Computed values

Q: What does HISS give for VBiO5 [C2/c]?
A: The theoretical VBM–CBM gap is 3.18 eV.

Task: estimate the LDA result for Al3W2V [P4/mmm].
Answer: theoretical VBM–CBM gap 0.00 eV

Q: What does HSE06 give for Mg₄Pb₂SSe₅ [C2/m, No. 12]?
A: The theoretical VBM–CBM gap is 1.60 eV.

Task: estimate the GW (G0W0 from HSE06) result for RbBa2TaO5 [Immm].
Answer: theoretical VBM–CBM gap 5.14 eV